DFT results

r²SCAN predicts that Ta(Si) in trinickel silicide (Pm-3m) has a net Bader charge of tantalum of 1.35 e, a local magnetic moment on Ta of 0 Bohr magnetons, a relaxation volume of 6.7 Å3 and a nearest Ta–Ni separation of 2.50 Å.